Q: What does r2SCAN+rVV10 give for the etch step (*Ge)3GeCl + H2O(g) → (*Ge)2GeCl(OH) + *GeH (H2O breaking the Ge-Ge back bond) on Ge(111), with one H on each top Ge atom (1.25 nm² cell)?
A: The product-state length of the new Ge-O bond is 1.80 Å and the product-state length of the new Ge-H bond is 1.55 Å.